First-principles data

Q: What does HSE06 give for a (110) slab of MgYHgTl in F-43m (15.3-Å-thick slab)?
A: The calculated band-gap energy is 0.00 eV.

Q: What does HSEsol give for a (001) slab of HfMn4P2 in P4_2/mnm (9.0-Å-thick slab)?
A: The calculated band-gap energy is 0.00 eV.